Q: What does DFT-r2SCAN give for carbon substituting for boron in Sr₂Pt₆BSb (space group No. 166) (1 of 4 replaced)?
A: The cell parameter a is 5.866 angstrom, the unit-cell parameter c is 19.41 angstrom, the average bond length at the dopant site (6 nearest neighbors) is 2.077 angstrom and the ΔV/V (per-atom volumes) is -0.245 %.

Q: What does DFT-r2SCAN give for Pb substituting for Co in PtCoO2 (space group R-3m) (1 in 7)?
A: The cell parameter a is 2.897 angstrom, the unit-cell parameter c is 17.96 angstrom, the average bond length at the dopant site (6 nearest neighbors) is 2.147 angstrom and the ΔV/V (per-atom volumes) is 6.363 %.

Q: What does DFT-r2SCAN give for tellurium substituting for arsenic (next to 4 In) in In₅Ga₂P₅As₂ (space group No. 44) (1 of 4 replaced)?
A: The cell parameter a is 4.136 angstrom, the lattice constant b is 4.161 angstrom, the unit-cell parameter c is 41.54 angstrom, the average bond length at the dopant site (4 nearest neighbors) is 2.868 angstrom and the ΔV/V (per-atom volumes) is 2.785 %.

Task: estimate the DFT-HSE06 result for Ge substituting for B in Sr3B2O6 (space group R-3c) (1 in 8).
Answer: cell parameter a 9.092 angstrom, unit-cell parameter c 12.79 angstrom, average bond length at the dopant site (3 nearest neighbors) 1.765 angstrom and ΔV/V (per-atom volumes) 1.913 %

Task: estimate the DFT-r2SCAN result for a substitutional platinum dopant (site 1 of 2) in Cu (copper) (space group No. 12) (1 of 27 replaced).
Answer: cell parameter a 4.393 angstrom, lattice constant b 2.538 angstrom, unit-cell parameter c 6.427 angstrom, average bond length at the dopant site (12 nearest neighbors) 2.577 angstrom and ΔV/V (per-atom volumes) 1.628 %

Task: estimate the DFT-r2SCAN result for ThCd₂ (space group No. 191).
Answer: cell parameter a 5.062 angstrom, unit-cell parameter c 3.437 angstrom, D_calc 9.946 g/cc, average nearest-neighbor distance 3.079 angstrom and smallest interatomic separation 2.923 angstrom
Measurements on it find a = 5.005, c = 3.514 Å (AlB2 type).

Task: estimate the DFT-r2SCAN result for cobalt substituting for manganese in BaMnRhP₂ (space group No. 119) (1 of 5 replaced).
Answer: cell parameter a 3.919 angstrom, unit-cell parameter c 12.46 angstrom, average bond length at the dopant site (4 nearest neighbors) 2.319 angstrom and ΔV/V (per-atom volumes) -0.225 %

Q: What does DFT-r2SCAN give for B substituting for C (site 1 of 2) in TaNb2CN2 (space group P3m1) (1 in 8)?
A: The cell parameter a is 3.010 angstrom, the unit-cell parameter c is 16.57 angstrom, the average bond length at the dopant site (6 nearest neighbors) is 2.206 angstrom and the ΔV/V (per-atom volumes) is 0.392 %.

Q: What does r2SCAN+D3(BJ) give for niobium substituting for tantalum in ZrTaSe₂Te₂ (space group No. 164) (8.33% Nb doping) (remark: doubtful: the cells may differ in a second way, such as a distortion that only some of them made, so their differences needn't come from the stated change)?
A: The cell parameter a is 3.734 angstrom, the unit-cell parameter c is 13.00 angstrom, the average bond length at the dopant site (6 nearest neighbors) is 2.832 angstrom and the ΔV/V (per-atom volumes) is 0.064 %.

Task: estimate the DFT-r2SCAN result for strontium substituting for potassium (site 3 of 3) in K₃TaNb₂O₉ (space group No. 6) (1 of 6 replaced).
Answer: cell parameter a 3.998 angstrom, lattice constant b 3.998 angstrom, unit-cell parameter c 12.02 angstrom, average bond length at the dopant site (12 nearest neighbors) 2.791 angstrom and ΔV/V (per-atom volumes) -0.688 %

Q: What does DFT-PBEsol give for Al substituting for Pb in ErAuPb (space group F-43m) (1 in 8)?
A: The cell parameter a is 6.744 angstrom, the average bond length at the dopant site (4 nearest neighbors) is 2.750 angstrom and the ΔV/V (per-atom volumes) is -1.493 %.

Q: What does DFT-r2SCAN give for MgSc₃Ru₂ (space group No. 123)?
A: The cell parameter a is 3.239 angstrom and the unit-cell parameter c is 10.80 angstrom.

Q: What does DFT-r2SCAN give for a freestanding sheet of ZrS₃ (zirconium trisulfide)?
A: The cell parameter a is 3.648 angstrom, the lattice constant b is 5.184 angstrom, the average nearest-neighbor distance is 2.335 angstrom, the height difference Δz between the highest and lowest atoms is 5.907 angstrom and the mean separation ⟨d⟩ between zirconium and its 8 closest neighbors is 2.647 angstrom.

Q: What does DFT-r2SCAN give for lithium substituting for mercury in ordered Hg₀.₂₅Zn₀.₇₅Se (space group No. 156) (1 of 4 replaced)?
A: The cell parameter a is 4.033 angstrom, the unit-cell parameter c is 13.52 angstrom, the average bond length at the dopant site (4 nearest neighbors) is 2.474 angstrom and the ΔV/V (per-atom volumes) is -2.137 %.

Q: What does DFT-r2SCAN give for TiHf2NbO8 (space group Pmm2)?
A: The cell parameter a is 3.902 angstrom, the lattice constant b is 4.002 angstrom and the unit-cell parameter c is 9.922 angstrom.

Task: estimate the DFT-HSE06 result for strontium substituting for barium in tetragonal Ba₂CoSi₂O₇ (25% Sr doping).
Answer: cell parameter a 8.192 angstrom, unit-cell parameter c 5.347 angstrom, average bond length at the dopant site (8 nearest neighbors) 2.686 angstrom and ΔV/V (per-atom volumes) -2.353 %

Task: estimate the DFT-r2SCAN result for ordered Ti₂In₀.₅Ga₀.₅ (space group No. 12).
Answer: cell parameter a 9.947 angstrom, lattice constant b 3.056 angstrom, unit-cell parameter c 7.313 angstrom, D_calc 6.035 g/cc, average nearest-neighbor distance 2.795 angstrom and interaxial angle β in the conventional cell 111.5 deg

Task: estimate the r2SCAN+D3(BJ) result for Cl substituting for Se (site 3 of 3) in Ta2Se3Te (space group P-6m2) (1 in 18).
Answer: cell parameter a 3.489 angstrom, unit-cell parameter c 26.50 angstrom, average bond length at the dopant site (3 nearest neighbors) 2.580 angstrom and ΔV/V (per-atom volumes) -0.554 %

Q: What does DFT-r2SCAN give for cadmium substituting for zinc (4-fold site) in Ca₂Zn₃GaGe₄ (space group No. 21) (1 of 9 replaced)?
A: The cell parameter a is 6.202 angstrom, the lattice constant b is 6.164 angstrom, the unit-cell parameter c is 10.43 angstrom, the average bond length at the dopant site (4 nearest neighbors) is 2.723 angstrom and the ΔV/V (per-atom volumes) is 1.621 %.

Task: estimate the DFT-r2SCAN result for Sc substituting for Zn (site 2 of 3) in 6H-ZnS (space group P63mc) (1 in 18).
Answer: cell parameter a 3.834 angstrom, unit-cell parameter c 18.77 angstrom, average bond length at the dopant site (4 nearest neighbors) 2.493 angstrom and ΔV/V (per-atom volumes) 1.934 %

Task: estimate the DFT-r2SCAN result for V5RuSi2 (space group P-4m2).
Answer: cell parameter a 4.644 angstrom and unit-cell parameter c 4.707 angstrom

Q: What does DFT-r2SCAN give for silicon substituting for arsenic in Ga₆P₄AsSb (space group No. 6) (1 of 4 replaced)?
A: The cell parameter a is 6.835 angstrom, the lattice constant b is 3.944 angstrom, the unit-cell parameter c is 9.753 angstrom, the average bond length at the dopant site (4 nearest neighbors) is 2.365 angstrom and the ΔV/V (per-atom volumes) is -0.311 %.

Q: What does DFT-r2SCAN give for gallium substituting for silicon in Ba₂SiS₄ (barium thiosilicate) (space group No. 11) (1 of 4 replaced)?
A: The cell parameter a is 6.765 angstrom, the lattice constant b is 6.619 angstrom, the unit-cell parameter c is 9.004 angstrom, the average bond length at the dopant site (4 nearest neighbors) is 2.269 angstrom and the ΔV/V (per-atom volumes) is -0.202 %.

Q: What does DFT-r2SCAN give for Mg₄Au₃Ga (space group No. 123)?
A: The cell parameter a is 3.304 angstrom, the unit-cell parameter c is 13.01 angstrom, the D_calc is 8.864 g/cc, the average nearest-neighbor distance is 2.829 angstrom and the smallest interatomic separation is 2.809 angstrom.